Calculations on O7 Si2 Ti2 (C2/m, No. 12) with hybrid HSE06, quasi-harmonic to first order yield a mean linear thermal expansion from 300 to 1000 K by HSE06 of 4.4 10⁻⁶/K, a mean linear thermal expansion at 300 K by HSE06 of 3.2 10⁻⁶/K, a mean Grüneisen parameter at 300 K by HSE06 of 0.62 and a thermal pressure coefficient at 300 K by HSE06 of 1.53 MPa/K.
With hybrid HSE06, quasi-harmonic to first order, we obtain for calcium ferrite (CaFe2O4) (Pnma, No. 62) a mean linear thermal expansion from 300 to 1000 K by HSE06 of 12.33 10⁻⁶/K, a mean linear thermal expansion at 300 K by HSE06 of 10.8 10⁻⁶/K, a mean Grüneisen parameter at 300 K by HSE06 of 1.84 and a thermal pressure coefficient at 300 K by HSE06 of 5.67 MPa/K.